First-principles data

bare TiN(100) versus amorphous Si3N4 with 4.3 NH2 and 4.3 NH per nm², initial uptake of bis(1-dimethylamino-2-propoxo)copper with no inhibitor, precursor at 10 Pa / transition-state theory on optB88-vdW//r2SCAN+rVV10 (no better than guessing on published processes) (remark: r2SCAN+rVV10 missed its lab check on sticking probabilities; first steps on ideal surfaces, not a film's selectivity; one patch of a glass that a learned potential made; the slab has a lower form; this approach missed its lab check on selectivity; uptake on TiN(100) may be too high) / log10 of the uptake rate on TiN(100) over that on Si3N4 at 250 °C: 1.5 / log10 of the uptake rate on TiN(100) over that on Si3N4 at 350 °C: 1.5